GaPt<sub>2</sub> (No. 194), on the lattice of Pt2Al by HLE17 → density of states within about 0.2 eV of the Fermi energy 0.216 states/eV per atom
In3Al2Sb2As3 (Imm2) by r²SCAN → density ρ 5.031 g cm⁻³, avg. NN distance r<sub>NN</sub> 2.624 Å, unit-cell edge length a 4.318 Å, b 4.336 Å, c 30.55 Å, average Sb-site bond length (4 nearest neighbors) 2.749 Å
Sb2S3 (R-3c), on the lattice of Sb2Se3 by HSE → computed E<sub>g</sub> (direct) 1.649 eV [lab value: unstrained Sb2S3 (Pnma): smallest direct gap 1.72 eV (single crystal, direct, optical absorption)]
indium(III) fluoride (No. 167), -3% biaxial strain in the (0001) plane, other dimensions held by PBE0@PBE → computed E<sub>g</sub> 7.2 eV [lab value: unstrained InF3 (R-3c): band gap 8.2 eV]